Sn2SiO6 (P42/mnm)
functional: r²SCAN+rVV10
calculated electronic band gap: 2.51 eV

WSi (P4/nmm), ISPIN = 1
functional: DFT (r2SCAN)
calculated electronic band gap: 0.00 eV

UAgO4 (Cmmm)
functional: DFT (r2SCAN)
calculated electronic band gap: 0.29 eV

Mn3Ni2Be20Al5 (R3m)
functional: DFT (r2SCAN)
calculated electronic band gap: 0.00 eV